First-principles data

Compound; Space group; Functional; Result
MnCr2VTe6; R3; r²SCAN+rVV10; "average QTAIM charge of Mn 0.93 e; average QTAIM charge of Cr 0.99 e; average QTAIM charge of V 1.12 e; average QTAIM charge of Te -0.67 e"
TiNb2Pt; Ama2; DFT-r2SCAN; "average QTAIM charge of Ti 1.19 e; average QTAIM charge of Nb 0.56 e; average QTAIM charge of Pt -2.32 e"
Y3Ir3Zn; Cmcm; DFT-r2SCAN; "average QTAIM charge of Y 1.68 e; average QTAIM charge of Ir -1.71 e; average QTAIM charge of Zn 0.09 e"
MgCuAu₂; Fm-3m; DFT-r2SCAN; "average QTAIM charge of Mg 1.64 e; average QTAIM charge of Cu 0.25 e; average QTAIM charge of Au -0.95 e"
Ag₂SeBr₅; Cmcm; r²SCAN+rVV10; "average QTAIM charge of Ag 0.53 e; average QTAIM charge of Se 0.62 e; average QTAIM charge of Br -0.34 e"
Na2MgSn; P63/mmc; DFT-r2SCAN; "average QTAIM charge of Na 0.77 e; average QTAIM charge of Mg 1.30 e; average QTAIM charge of Sn -2.85 e"
La5PtGa2; Pbam; DFT-r2SCAN; "average QTAIM charge of La 1.13 e; average QTAIM charge of Pt -2.17 e; average QTAIM charge of Ga -1.75 e"
LaYMgGa; F-43m; DFT-r2SCAN; "average QTAIM charge of La 0.89 e; average QTAIM charge of Y 1.27 e; average QTAIM charge of Mg -0.21 e; average QTAIM charge of Ga -1.95 e"
ordered Cs₂.₅Li₀.₅Bi; P6₃/mmc; r²SCAN+rVV10; "average QTAIM charge of Cs 0.64 e; average QTAIM charge of Li 0.84 e; average QTAIM charge of Bi -2.02 e"
SrNiN3; C2/m; DFT-r2SCAN; "average QTAIM charge of Sr 1.53 e; average QTAIM charge of Ni 0.64 e; average QTAIM charge of N -0.72 e"
Na3Cr2USe6; C2/m; DFT-r2SCAN; "average QTAIM charge of Na 0.85 e; average QTAIM charge of Cr 1.24 e; average QTAIM charge of U 1.92 e; average QTAIM charge of Se -1.16 e"
Ag₆MgS₄; P4₂/nmc; DFT-r2SCAN; "average QTAIM charge of Ag 0.37 e; average QTAIM charge of Mg 1.68 e; average QTAIM charge of S -0.97 e"